Simulation summary

| Formula | Symmetry | Case | Theory | Result |
|---|---|---|---|---|
| cubic Sc₂O₃ | Ia-3, No. 206 | Cu at the Sc position, 8a site, CN = 6 (O), d_avg = 2.12 Å | r2SCAN | Cu–O nearest-neighbour bond length for charge -2 2.00 angstrom; off-center distance of the Cu dopant, charge state -2 0.80 angstrom |
| monoclinic ZrO₂ | - | interstitial Cu atom | r2SCAN | Cu–O nearest-neighbour bond length for charge -1 1.95 angstrom |
| B-Ta₂O₅ | - | interstitial Cu atom | r2SCAN | Cu–O nearest-neighbour bond length for charge +3 1.93 angstrom; Cu–O nearest-neighbour bond length for charge +2 1.90 angstrom; Cu–O nearest-neighbour bond length for charge +1 1.90 angstrom |